First-principles data

* non-crystalline Ge$_{10}$As$_5$Se$_{45}$Te$_{40}$: r2SCAN+rVV10 (remark: a learned potential made the glass) mean Born effective charge (BEC) on arsenic atoms 1.79 e, mean Born effective charge (BEC) on germanium atoms 2.58 e, mean Born effective charge (BEC) on selenium atoms -1.14 e, mean Born effective charge (BEC) on tellurium atoms 0.44 e